Formula  Symmetry  Case  Theory  Remark  Result
orthorhombic SnGePI  Pmn21, No. 31  sheet, 1L  rev-vdW-DF2  -  mean distance to the nearest neighbour 2.648 Å; height between the outermost atoms 9.499 Å; lattice constant a 3.951 Å; lattice constant b 4.563 Å
rhombohedral GeSb2Te4 (10-11)  R-3m, No. 166  11.0 Å thick film  DFT-PBEsol  -  mean distance to the nearest neighbour 2.824 Å; distance between the film's outermost nuclei 10.88 Å; shortest distance between two atoms 2.707 Å
rhombohedral CdGeP2 (11-20)  R3m, No. 160  8.0 Å thick film  DFT-PBEsol  -  mean distance to the nearest neighbour 2.332 Å; distance between the film's outermost nuclei 7.150 Å; shortest distance between two atoms 2.216 Å
rhombohedral Al2PAs (11-20)  R3m, No. 160  9.9 Å thick film  DFT-PBEsol  -  mean distance to the nearest neighbour 2.371 Å; distance between the film's outermost nuclei 8.496 Å; shortest distance between two atoms 2.322 Å
trigonal AgCuClBr (11-20)  P3m1, No. 156  4.0 Å thick film  DFT-PBEsol  -  mean distance to the nearest neighbour 2.299 Å; distance between the film's outermost nuclei 2.473 Å; shortest distance between two atoms 2.200 Å
C49 TiSi2 (001)  Cmcm, No. 63  8.8 Å thick film  DFT (LDA)  -  mean distance to the nearest neighbour 2.444 Å; distance between the film's outermost nuclei 7.278 Å; shortest distance between two atoms 2.346 Å
orthorhombic Ta2AsP (010)  Imm2, No. 44  3.4 Å thick film  DFT-PBE  -  mean distance to the nearest neighbour 2.463 Å; distance between the film's outermost nuclei 4.808 Å; shortest distance between two atoms 2.425 Å
Ga  Cmce  (010) surface, 3.8 Å film  DFT-PBEsol  -  mean distance to the nearest neighbour 2.628 Å; distance between the film's outermost nuclei 1.349 Å; shortest distance between two atoms 2.628 Å
HfTiS2Se2  Pm  sheet, 1 layer  PBE+D3(BJ)  -  mean distance to the nearest neighbour 2.499 Å; height between the outermost atoms 3.060 Å; lattice constant a 3.561 Å; lattice constant b 6.161 Å
monoclinic copper phosphide (CuP2)  P21/c, No. 14  (001) surface, 3.5 Å thick film  DFT-PBE  -  mean distance to the nearest neighbour 2.201 Å; distance between the film's outermost nuclei 1.723 Å; shortest distance between two atoms 2.142 Å
monoclinic iron nickel phosphide (FeNiP4)  P2/m, No. 10  (110) surface, 10.0 Å thick film  DFT-PBEsol  doubtful  mean distance to the nearest neighbour 2.166 Å; distance between the film's outermost nuclei 8.058 Å; shortest distance between two atoms 2.090 Å
GaSn  I-4m2  (100) surface, 13.9 Å film  DFT-PBE  -  mean distance to the nearest neighbour 2.879 Å; distance between the film's outermost nuclei 11.40 Å; shortest distance between two atoms 2.838 Å
monoclinic molybdenum tungsten sulfide (MoWS4)  Cm, No. 8  sheet, 2-layer  PBE+D3(BJ)  -  mean distance to the nearest neighbour 2.403 Å; height between the outermost atoms 9.185 Å; mean spacing of the layers 6.045 Å
rhombohedral Cd2Hg2SeTe3 (11-20)  R3m, No. 160  6.9 Å thick film  DFT-r2SCAN  -  mean distance to the nearest neighbour 2.726 Å; distance between the film's outermost nuclei 5.041 Å; shortest distance between two atoms 2.597 Å
bcc Fe  Im-3m  (110) surface, 4.0 Å film  DFT-PBE  -  mean distance to the nearest neighbour 2.424 Å; distance between the film's outermost nuclei 1.967 Å; shortest distance between two atoms 2.424 Å
tetragonal Ti4CN3 (110)  P4/mmm, No. 123  6.4 Å thick film  DFT-PBE  -  mean distance to the nearest neighbour 2.067 Å; distance between the film's outermost nuclei 4.459 Å; shortest distance between two atoms 1.989 Å
Cu2Al5  P-1  (010) surface, 17.0 Å film  DFT (LDA)  -  mean distance to the nearest neighbour 2.550 Å; distance between the film's outermost nuclei 16.18 Å; shortest distance between two atoms 2.518 Å
simple cubic Ge (001)  -  8.1 Å thick film  DFT-PBE  -  mean distance to the nearest neighbour 2.647 Å; distance between the film's outermost nuclei 5.294 Å; shortest distance between two atoms 2.647 Å
Sc3SbTe6  -  sheet  DFT-PBE  -  mean distance to the nearest neighbour 2.912 Å; height between the outermost atoms 7.058 Å; lattice constant a 8.389 Å; mean distance from Sc to its 6 nearest neighbours 2.968 Å; mean distance from Sb to its 6 nearest neighbours 3.077 Å
alpha-CuInSe2 (110)  -  4.1 Å thick film  DFT-PBEsol  -  mean distance to the nearest neighbour 2.418 Å; distance between the film's outermost nuclei 2.686 Å; shortest distance between two atoms 2.314 Å
rutile TiO2  P42/mnm  (110) surface, 6.6 Å film  DFT-PBE  -  mean distance to the nearest neighbour 1.860 Å; distance between the film's outermost nuclei 6.011 Å; shortest distance between two atoms 1.781 Å
scandium indium aluminum nitride (Sc2In3AlN6)  -  (010) film, thickness: approx. 10 Å, indexing: ordered cell, substitution: P for outermost N  DFT-PBEsol  -  mean distance to the nearest neighbour 2.138 Å; height between the outermost atoms 10.39 Å; distance from a replaced site to the nearest atom of the rest of the film 2.533 Å
trigonal Si2CGe (11-20)  P3m1, No. 156  3.5 Å thick film  DFT-PBE  -  mean distance to the nearest neighbour 1.935 Å; distance between the film's outermost nuclei 2.721 Å; shortest distance between two atoms 1.790 Å
InGaS2  R3m  sheet, 2 layers  PBE+D3(BJ)  -  mean distance to the nearest neighbour 2.447 Å; height between the outermost atoms 12.85 Å; mean spacing of the layers 7.901 Å
InPbTe2  P4/mmm  (110) surface, 12.6 Å film  DFT-PBEsol  -  mean distance to the nearest neighbour 3.053 Å; distance between the film's outermost nuclei 9.838 Å; shortest distance between two atoms 2.975 Å
B4N3P  Cm  (010) surface, 3.9 Å film  DFT-PBEsol  -  mean distance to the nearest neighbour 1.501 Å; distance between the film's outermost nuclei 2.581 Å; shortest distance between two atoms 1.401 Å
Rh  -  (111) film, about 11 Å thick, with Pt for the outermost Rh  DFT-PBEsol  -  mean distance to the nearest neighbour 2.652 Å; height between the outermost atoms 8.816 Å; distance from a replaced site to the nearest atom of the rest of the film 2.746 Å
orthorhombic SnGeS2  Pmc21, No. 26  sheet, 4-layer  rev-vdW-DF2  -  mean distance to the nearest neighbour 2.511 Å; height between the outermost atoms 19.14 Å; mean spacing of the layers 5.450 Å
TiNiGe2  Pmn21  (100) surface, 7.7 Å film  DFT-PBEsol  -  mean distance to the nearest neighbour 2.453 Å; distance between the film's outermost nuclei 6.173 Å; shortest distance between two atoms 2.342 Å
trigonal hafnium telluride (HfTe2)  P-3m1, No. 164  sheet, 4-layer  PBE+D3(BJ)  -  mean distance to the nearest neighbour 2.871 Å; height between the outermost atoms 23.41 Å; mean spacing of the layers 6.599 Å
orthorhombic iron cobalt nitride (FeCoN)  Pmn21, No. 31  (100) surface, 4.2 Å thick film  DFT-PBE  -  mean distance to the nearest neighbour 1.848 Å; distance between the film's outermost nuclei 2.910 Å; shortest distance between two atoms 1.807 Å
tetragonal silver iron arsenide (AgFeAs)  P4/nmm, No. 129  (001) surface, 18.3 Å thick film  DFT-PBE  doubtful  mean distance to the nearest neighbour 2.472 Å; distance between the film's outermost nuclei 16.18 Å; shortest distance between two atoms 2.354 Å